{"compound": "K2TiRuC6", "space_group": "Fm-3m", "method": "WC", "heat of formation [eV atom⁻¹]": 1.6}